{"formula": "amorphous In-Ga-Zn-O (In:Ga:Zn = 3:1:1)", "case": "In atom (neighbours O at 2.12, 2.30, 2.30, 2.35 and 2.35 Å; H at 1.74 Å; nearest metal In at 3.01 Å; 1.74 Å from the defect) at interstitial H (charge -1; as H on metal; nearest metals In at 1.7 Å, In at 2.1 Å, In at 3.1 Å, In at 3.5 Å and Ga at 4.0 Å)", "xc": "DFT-r2SCAN", "remark": "such values missed their lab check, which had only other elements; a learned potential made the glass; usually not the lowest form at this charge; includes a lasting rearrangement of the glass", "¹¹⁵In C_Q [MHz]": -434, "asymmetry parameter of the nuclear quadrupole interaction": 0.29}
{"formula": "α-cristobalite SiO2(101) with 4.9 Q³ silanols/nm²", "case": "B atom (bonded to 3 Cl, and to O of the surface) of intact adsorbed BCl3, coverage 0.61 × 10¹⁴ cm⁻²", "xc": "r2SCAN+rVV10", "minimum B–Cl bond length [angstrom]": 1.81, "largest bond length d(B–Cl) [angstrom]": 1.85, "B(adsorbate)-O(surface) bond distance [angstrom]": 1.57, "height above the topmost non-hydrogen atom of the adsorbate-free surface [angstrom]": 1.4}
{"formula": "Ru(C6H6)(chd) adsorbed on Ru(0001) precovered with 7.5 H per nm²", "case": "1.59 nm² cell, chd: 1,3-cyclohexadiene", "xc": "rev-vdW-DF2", "d(C_ads–Ru_surf), shortest [angstrom]": 2.24, "longest ruthenium-carbon bond length in the adsorbate [angstrom]": 2.32, "max. C-C bond length (adsorbate) [angstrom]": 1.54}
{"formula": "clean Pt(111)", "case": "Cl atom (bonded to 3 Pt of the surface) of the adsorbed product of the step MoO2Cl2 → MoO2Cl* + Cl*, coverage 0.94 × 10¹⁴ cm⁻²", "xc": "PBEsol ΔSCF on r2SCAN+rVV10 geometries", "remark": "not checked against measurements; the program warned about the relaxation's electronic state; the product may have lower forms", "ΔBE(Cl 2p3/2) vs. Cl bonded to Mo in MoO2Cl2(g) (adsorbate-free surface work function Φ added) [eV]": -2.19}
{"formula": "beta-Si3N4", "case": "defect pair of carbon incorporated on the nitrogen sublattice and germanium incorporated on the silicon sublattice, charge 0, spin 1/2, on the N site with 3 Si at a mean 1.73 Å, about Cs symmetry, nucleus: Si with 4 N at 1.72 to 1.75 Å, 3.45 Å from the atom with the most spin, mean of 2 alike", "xc": "r2SCAN on HSE06 geometries", "remark": "the isotropic part lacks core polarization", "isotropic hyperfine interaction with the ²⁹Si nucleus [MHz]": 2.69, "axial component b of the ²⁹Si hyperfine tensor (A∥ = a + 2b) [MHz]": -0.49}
{"formula": "amorphous In-Ga-Zn-O (In:Ga:Zn = 1:3:2)", "case": "In atom (bonded to 5 O; 2.69 Å from the defect) at an O vacancy (charge 0; the missing O was bonded to 1 In and 2 Ga; nearest metals Ga at 1.5 Å, Ga at 1.6 Å, In at 2.7 Å, Zn at 3.3 Å and In at 3.5 Å)", "xc": "DFT-r2SCAN", "remark": "not checked against measurements; a learned potential made the glass; with the core hole its sign may differ", "initial-state In 1s binding energy relative to the average for indium in the defect-free film [eV]": 0.54, "initial-state indium 1s core-electron binding energy minus that of the same atom without the defect [eV]": 0.24}
{"formula": "pristine RuAl(110)", "case": "O atom (bonded to S) of intact adsorbed SO2, coverage 1.00 × 10¹⁴ cm⁻²", "xc": "PBEsol ΔSCF on r2SCAN+rVV10 geometries", "remark": "its lab check passed, but had no case like this", "O 1s core-electron binding energy (CEBE) from EF on a scale anchored to one measured line [eV]": 530.05}
{"formula": "NiAl", "sg": "No. 221", "case": "shear displacement by [001] across the (110) plane, ε⊥ = −3% (tension positive), energies as enthalpies at the resulting constant normal stress", "xc": "LDA on r2SCAN geometries", "remark": "not checked against measurements", "γus (normal and lateral relaxation) [mJ/m²]": 936}
{"formula": "wurtzite Al0.67Sc0.33N(0001) film sandwiched between two Al(111) electrodes under short-circuit boundary conditions", "case": "8 cation planes thick, ordered alloy with zigzag chains of the rarer cation, fcc Al strained to fit the film, abrupt single-domain model, with 1/3 H added for each outermost cation at its top interface, polarized toward the top interface", "xc": "TASK on r2SCAN+rVV10 geometries", "remark": "not checked against measurements; an electrode reconstructed; an electrode reconstructed in the reference capacitor", "ΔΦBn (top interface, vs. stoichiometric interface) [eV]": -0.23}
{"formula": "ZnO", "case": "copper incorporated on the zinc sublattice, under the most favourable growth conditions for the dopant, Δμ_Cu = -0.47 eV and Δμ_Zn = -2.18 eV relative to the elemental phases", "xc": "r2SCAN with HSE06 band edges", "remark": "not checked against measurements", "defect formation energy ΔHD,q (q = +1, EF = EV) [eV]": -0.09, "defect formation energy ΔHD,q (q = 0, EF = EV) [eV]": 0.86, "defect formation energy ΔHD,q (q = -1, EF = EV) [eV]": 3.39, "formation energy ΔEf with the Fermi level at the center of the bandgap [eV]": 0.86}
{"formula": "step from cyclo[CCH(O)CHCHCHCH2]* and O* (initial state) to cyclo[CCH(O)CHCHCHCH]* and OH* (final state) on the Rh(211) facet", "xc": "r2SCAN+rVV10//rev-vdW-DF2", "remark": "the same calculation in rev-vdW-DF2 missed its lab check; the slab's lower magnetic state isn't used", "reaction barrier referenced to the separately adsorbed reactants [eV]": 1.43}
{"formula": "amorphous InGaZnO4", "case": "Ga atom (bonded to 4 O; 3.38 Å from the defect) at interstitial H (charge +1; as a hydroxyl; nearest metals Ga at 2.3 Å, Zn at 2.4 Å, Zn at 2.6 Å, In at 2.8 Å and In at 2.8 Å)", "xc": "HSE06 on r2SCAN geometries", "remark": "such values missed their lab check; a learned potential made the glass; includes a lasting rearrangement of the glass; the sign means little, as η is near 1", "quadrupole interaction constant C_Q of the ⁷¹Ga nucleus [MHz]": -17.8}
{"formula": "ligand substitution reaction [Ga(C2H7NO)(H2O)4]³⁺ + C2H7NO → [Ga(C2H7NO)(C2H8NO)(OH)(H2O)2]³⁺ + H2O in water", "case": "ligand, in any protonation state: ethanolamine", "xc": "PBE0-D3(BJ)/SMD//B3LYP-D4 with 12 explicit outer waters", "remark": "the same calculation in ωB97M-V/SMD missed its lab check; the method's mean absolute error on like measurements is 2.2 log units", "log10 of the association constant at 25 °C": 4.3}
{"formula": "Nb + I system (two neutral atoms in free space)", "case": "lowest-energy state found, separate α and β spatial orbitals", "xc": "scalar-relativistic r2SCAN", "⟨S²⟩ at 2.4 Å": 6.02}
{"formula": "MoHI3(a) → MoI3(a) + H(a) on the Mo(110) facet", "xc": "r2SCAN+rVV10//rev-vdW-DF2", "remark": "this method puts whole depositions too far uphill; a bond is so stretched that an adsorbate may be little more than its pieces", "ΔE_rxn (species adsorbed separately) [eV]": -0.15}
{"formula": "Co", "sg": "Fm-3m", "case": "free-standing 0.8 nm thick (111) film, 4 atomic layers, 300 K, current along [10-1]", "xc": "r2SCAN on rescaled PBEsol geometries", "remark": "not checked against measurements; a lower magnetic state may have been missed", "width-normalised ballistic conductance for a chemical potential shift of -0.2 eV [G₀/nm]": 12.3, "width-normalised ballistic conductance for a chemical potential shift of -0.1 eV [G₀/nm]": 13.3, "width-normalised ballistic conductance for a chemical potential shift of +0.1 eV [G₀/nm]": 12.6, "width-normalised ballistic conductance for a chemical potential shift of +0.2 eV [G₀/nm]": 12.2}
{"formula": "gas-phase DEA pathway from Nb(SH)3 to the fragment anion SH⁻ and its neutral counterpart Nb(SH)2", "xc": "CCSD(T)//ωB97X-D3(BJ)", "remark": "not checked against measurements; the neutral has a lower form", "0 K thermochemical threshold energy [eV]": 1.30}
{"formula": "RhAl (CsCl structure) Σ3 (55-1)/(117)[1-10] ATGB", "xc": "DFT-r2SCAN", "remark": "not checked against measurements", "GBE [J/m2]": 1.411, "area-normalized excess volume [angstrom]": 0.40}
{"formula": "the aqueous equilibrium [Ge(H3SiO4)(OH)4]⁻ ⇌ [Ge(H2SiO4)(OH)4]²⁻ + H⁺", "case": "ligand, in any protonation state: silicate", "xc": "r2SCAN-D4/SMD//B3LYP-D4 with 12 explicit outer waters", "remark": "the same calculation in ωB97M-V/SMD missed its lab check; the method's mean absolute error on like measurements is 2.6 log units", "pKa value at 25 °C": 8.1}
{"formula": "TS3 (aqueous Si–O cleavage by H2F3⁻, Si(OSiH3)2(OH)-OSiH3 cluster model of SiO2)", "case": "3 further explicit waters, etchant at 1 mol/L, associative path; at this point: Si-O breaks", "xc": "ωB97M-V/SMD//B3LYP-D4", "Si-O WBO (bond to leaving group)": 0.24, "q_IAO(central Si) [e]": 1.94, "IAO partial charge of the leaving oxygen atom [e]": -0.87}
{"formula": "substrate-free Hf0.5Zr0.5O2 film with a thickness of 8 cation layers, cut parallel to the (101) plane of the polar Pca21 crystal", "case": "[001] polar axis, Hf and Zr on alternating atomic planes, adsorption of 3 H2O per face plus transfer of 1 H⁺ from the positive to the negative face in each 37 Å² cell", "xc": "r2SCAN+rVV10", "remark": "not checked against measurements", "polar displacement ratio u_mid/u_bulk (mid-film component along u_bulk) [%]": 110, "absolute in-plane polar displacement of the cations with respect to the anions at mid-film [angstrom]": 0.223, "polar displacement Δz (cation minus anion) in the central layers of the slab, toward the positive surface [angstrom]": 0.225}
{"formula": "W_Mo-V_S defect pair in a free-standing 2H-MoS2 monolayer", "xc": "rev-vdW-DF2", "remark": "not checked against measurements", "pairing energy (> 0 is attractive) for neutral defects [eV]": -0.01}
{"formula": "N dangling bond (backed by three Ga) with Se in place of the N near the interface of Al2O3 on GaN(0001)", "case": "N-face GaN(000-1)/Al2O3, interface no. 2, 1.3 Å on the GaN side", "xc": "DFT-HSE06", "remark": "one site in one model; shallow levels aren't counted", "stable charge from the valence band maximum to the conduction band minimum of GaN [e]": 0.00}
{"formula": "Zn interstitial in carbon-doped oxide (SiCOH) with CH3:Si = 2:3", "case": "charge state q = 0, lowest-energy site per supercell, averaged over supercells", "xc": "DFT-r2SCAN", "remark": "the glass is a bond-switching model", "electrons lost by Zn according to Bader charge analysis [e]": 0.25, "N↑ − N↓ [Bohr magnetons]": 0}
{"formula": "gaseous InHI", "case": "name: hydridoiodoindium", "xc": "ωB97M-V//ωB97X-D3(BJ)", "contribution of indium 5p atomic orbitals to the molecular orbital that loses an electron on vertical ionization [%]": 31, "contribution of indium 5s atomic orbitals to the molecular orbital that loses an electron on vertical ionization [%]": 28, "contribution of iodine 5p atomic orbitals to the molecular orbital that loses an electron on vertical ionization [%]": 21, "contribution of hydrogen 1s atomic orbitals to the molecular orbital that loses an electron on vertical ionization [%]": 14, "vacated-MO fraction outside the free atoms' occupied AO shells (vertical ionization) [%]": 6, "rms radius of the hole orbital for vertical ionization [angstrom]": 2.1}
{"formula": "gaseous SnHBr⁺", "case": "doublet, cation of: bromohydridotin", "xc": "ωB97X-D3(BJ)", "zero-point vibrational energy (ZPVE) [eV]": 0.152}
{"formula": "Cu", "sg": "Fm-3m", "case": "Rh-C pair (Rh on Cu's site and interstitial C), 108-site supercell, 4.07 Å apart, sharing 1 host neighbour, C beside 6 Cu", "xc": "RPBE on rescaled r2SCAN geometries", "remark": "not checked against measurements; may not be converged with the k-mesh", "E_bind (> 0 attractive, < 0 repulsive) [eV]": 0.012}
{"formula": "reactant complex of the gas-phase ligand exchange Mo(CH2CHCH2)Cp(CO)2 + AlCl3 → MoCpCl(CO)2 + Al(CH2CHCH2)Cl2", "case": "singlet spin state", "xc": "ωB97M-V//ωB97X-D3(BJ)", "remark": "not checked against measurements", "H − H(separated reactants) at 298 K [kJ/mol]": -99.2}
{"formula": "gas-phase reaction [BBr3]2 → 2 BBr3", "xc": "ωB97M-V//PBE0-D3(BJ)", "remark": "not checked against measurements; the dimer is a loose pair", "heat of dissociation at 298 K [kJ/mol]": 10.4, "reaction Gibbs energy, ΔrG, at T = 298 K and p = 1 bar [kJ/mol]": -31, "reaction Gibbs energy, ΔrG, at T = 500 K and p = 1 bar [kJ/mol]": -64, "reaction Gibbs energy, ΔrG, at T = 700 K and p = 1 bar [kJ/mol]": -98}
{"formula": "bare W(110)", "case": "reaction Hf(MeCp)2Me(OMe) → Hf(MeCp)2(OMe)* + Me* (Hf(MeCp)2Me(OMe) = methoxo(methyl)bis(methylcyclopentadienyl)hafnium) at a full inhibitor layer of acetic acid (bound by AcOH → C2H3O2* + ½ H2; 7.4 per nm²), less one molecule per cell,, 1.48 nm² cell, gas at 10 Pa", "xc": "transition-state theory on rev-vdW-DF2//r2SCAN+rVV10", "remark": "not checked against measurements; from a constrained structure, not a true saddle; the inhibitors move aside, over an unknown barrier; with estimated vibrations", "log k (base 10, k in s⁻¹) for the surface reaction from the adsorbed state at 250 °C": -28.3}
{"formula": "4-layer stack of H-MoTe2 in AbA CaC BcB CbC stacking", "case": "site order: bottom to top, uppercase = anion", "xc": "DFT (LDA)", "remark": "not checked against measurements", "vdW gap d_vdW between layers 1 and 2 from the bottom (atomic plane to atomic plane) [angstrom]": 3.334, "vdW gap d_vdW between layers 2 and 3 from the bottom (atomic plane to atomic plane) [angstrom]": 3.343, "vdW gap d_vdW between layers 3 and 4 from the bottom (atomic plane to atomic plane) [angstrom]": 3.284}
{"formula": "SiC", "sg": "No. 186", "case": "(10-11) cleavage, 4H, interlayer spacing 0.48 Å at the cut, complementary Si- and C-terminated faces", "xc": "PBEsol on rescaled r2SCAN geometries", "remark": "not checked against measurements; may depend on the slab's thickness", "relaxed work of separation W_sep in the 1×1 surface cell (both surfaces combined) [J/m2]": 6.60, "sum of the unrelaxed surface energies of the two cleavage faces (γ1 + γ2) [J/m2]": 8.32}